Simulation summary

LaAgIn5 [P4/mmm], -1.5% isotropic strain within the (001) plane | PET-MAD-S 1.6 (machine-learned potential) | E(ε) − E(0): 1.997 meV per atom | average in-plane stress (σxx + σyy)/2 (tensile > 0): -0.813 GPa
Pb6S2SeTe3 [Pmmm], +0.75% isotropic strain within the (001) plane | PET-OMat-S (machine-learned potential) | E(ε) − E(0): 0.839 meV per atom | average in-plane stress (σxx + σyy)/2 (tensile > 0): 0.552 GPa
Ti2TaSn [P42/mmc], -1% isotropic strain within the (001) plane | SevenNet-l3i5 (machine-learned potential) | E(ε) − E(0): 2.632 meV per atom | average in-plane stress (σxx + σyy)/2 (tensile > 0): -2.293 GPa
Pb4SnS3Se2 [I4/mmm], +2.4% biaxial strain in the (110) plane | r²SCAN | E(ε) − E(0): 12.41 meV per atom | average in-plane stress (σxx + σyy)/2 (tensile > 0): 2.816 GPa
ordered In0.875Al0.125Sb [Pmm2], -4.5% [001] uniaxial strain, lateral dimensions fixed | PET-OMAD-S (machine-learned potential) | E(ε) − E(0): 16.92 meV per atom | applied uniaxial stress (σ > 0 for tension): -5.064 GPa
chalcopyrite AgGaS2 [I-42d], -1.6% biaxial strain in the (110) plane | GGA-PBEsol (remark: doubtful: two programs disagree under PBEsol) | E(ε) − E(0): 4.008 meV per atom
Ga2TeSe4 [I4/m], +2% [001] uniaxial strain, lateral dimensions fixed | PET-MAD-S 1.6 (machine-learned potential) | E(ε) − E(0): 2.616 meV per atom | applied uniaxial stress (σ > 0 for tension): 1.554 GPa
Ta3Rh5 [Cmmm], +2.4% isotropic strain within the (010) plane | r²SCAN (remark: doubtful) | E(ε) − E(0): 19.09 meV per atom
As2O3 [R3m], -3% uniaxial strain along [1-100] | PET-OMat-S+D3(BJ) (machine-learned potential) (remark: doubtful: it relaxed to a cell whose proportions differ from the given one's by over 8%) | E(ε) − E(0): 5.558 meV per atom | applied uniaxial stress (σ > 0 for tension): -3.249 GPa
Hg3Zn5S5Se3 [P3m1], -1% biaxial strain in the (0001) plane | r²SCAN | E(ε) − E(0): 1.636 meV per atom | average in-plane stress (σxx + σyy)/2 (tensile > 0): -1.101 GPa
β-Li3TaO4 [C2/c], +2% uniaxial strain along [001] | r²SCAN | E(ε) − E(0): 1.548 meV per atom | applied uniaxial stress (σ > 0 for tension): 3.017 GPa
Sn2PtS3Se3 [P3m1], -0.8% isotropic strain within the (0001) plane | r2SCAN+D3(BJ) | E(ε) − E(0): 1.588 meV per atom | average in-plane stress (σxx + σyy)/2 (tensile > 0): -1.352 GPa
HfSnSe4 [P-3m1], (0001)-plane biaxial strain: +2%, cell clamped out of plane | r2SCAN+rVV10 | E(ε) − E(0): 9.167 meV per atom | average in-plane stress (σxx + σyy)/2 (tensile > 0): 2.736 GPa
Mg3Nb6O11 [P-3m1], (10-10)-plane biaxial strain: +1.5%, cell clamped out of plane | r²SCAN | E(ε) − E(0): 6.971 meV per atom | average in-plane stress (σxx + σyy)/2 (tensile > 0): 6.533 GPa
Ba5Ga5Sn [P-6m2], -2.4% isotropic strain within the (0001) plane | PET-OMat-S (machine-learned potential) | E(ε) − E(0): 6.597 meV per atom | average in-plane stress (σxx + σyy)/2 (tensile > 0): -1.464 GPa
stannite Cu2HgGeS4 [I-42m], -2% biaxial strain in the (100) plane | r2SCAN+D3(BJ)-ATM+SOC | E(ε) − E(0): 4.080 meV per atom | average in-plane stress (σxx + σyy)/2 (tensile > 0): -1.673 GPa
cubic K2SnCl6 [Fm-3m], -2.25% uniaxial deformation along [110] | GGA-PBEsol | E(ε) − E(0): 1.335 meV per atom | applied uniaxial stress (σ > 0 for tension): -0.567 GPa
K4Cd4As2BiSb [I4mm], (110)-plane biaxial strain: -3.6%, cell clamped out of plane | PET-OMat-S (machine-learned potential) | E(ε) − E(0): 14.61 meV per atom | average in-plane stress (σxx + σyy)/2 (tensile > 0): -2.320 GPa
Ir4AgCu [Amm2], -2.4% uniaxial strain along [010] | MACE-MPA-0 (machine-learned potential) | E(ε) − E(0): 5.348 meV per atom | applied uniaxial stress (σ > 0 for tension): -5.254 GPa
Ga2Al2NP3 [Cm], +2% biaxial strain in the (100) plane | PET-OMat-S (machine-learned potential) | E(ε) − E(0): 9.049 meV per atom | average in-plane stress (σxx + σyy)/2 (tensile > 0): 3.980 GPa
rock-salt InP, +2.4% uniaxial deformation along [110] | LDA (remark: doubtful) | E(ε) − E(0): 3.119 meV per atom
Ag3CuRu2 [Amm2], +0.75% biaxial strain in the (001) plane | CHGNet 0.3.0 (machine-learned potential) | E(ε) − E(0): 1.054 meV per atom | average in-plane stress (σxx + σyy)/2 (tensile > 0): 1.416 GPa
C7H9NO2S [P1], -0.75% isotropic strain within the (100) plane | r2SCAN+D3(BJ) | E(ε) − E(0): 0.079 meV per atom | average in-plane stress (σxx + σyy)/2 (tensile > 0): -0.224 GPa
LiNO3 [R-3c], +1.5% uniaxial deformation along [1-100] | GGA-PBEsol | E(ε) − E(0): 0.377 meV per atom | applied uniaxial stress (σ > 0 for tension): 1.314 GPa
HfCoNiSi2 [Cccm], (001)-plane biaxial strain: +2.4%, cell clamped out of plane | MACE-MPA-0 (machine-learned potential) | E(ε) − E(0): 18.61 meV per atom | average in-plane stress (σxx + σyy)/2 (tensile > 0): 8.618 GPa
Ba6SiGeO2 [I-42m], -3% uniaxial deformation along [110] | r²SCAN | E(ε) − E(0): 5.846 meV per atom | applied uniaxial stress (σ > 0 for tension): -1.937 GPa
Ga3Al2As5 [I-4m2], +3% uniaxial strain along [100] | PET-MAD-S 1.6 (machine-learned potential) | E(ε) − E(0): 6.167 meV per atom | applied uniaxial stress (σ > 0 for tension): 2.971 GPa
MgZnO2 [P3m1], +3% uniaxial strain along [11-20] | LDA+U | E(ε) − E(0): 3.737 meV per atom | applied uniaxial stress (σ > 0 for tension): 3.666 GPa
Hf2WS2Se4 [P3m1], -1.2% uniaxial deformation along [1-100] | rev-vdW-DF2 | E(ε) − E(0): 1.216 meV per atom | applied uniaxial stress (σ > 0 for tension): -1.376 GPa
Sn3O4 [P21/c], (100)-plane biaxial strain: +3%, cell clamped out of plane | r2SCAN+rVV10 | E(ε) − E(0): 14.06 meV per atom | average in-plane stress (σxx + σyy)/2 (tensile > 0): 4.719 GPa
Cs2HI [P4/mbm], -0.5% isotropic strain within the (001) plane | PET-OMAD-S+D3(BJ) (machine-learned potential) | E(ε) − E(0): 0.145 meV per atom | average in-plane stress (σxx + σyy)/2 (tensile > 0): -0.129 GPa
scheelite-type LuVO4 [I41/a], +0.75% shear strain between [001] and [100] | PET-OMat-S (machine-learned potential) | E(ε) − E(0): 0.109 meV per atom | shearing stress (τ): 0.408 GPa